## CF on clean Cu(111), coverage 1.14 per nm², intact
RPBE results
shortest bond from adsorbate C to surface Cu: 1.94 Å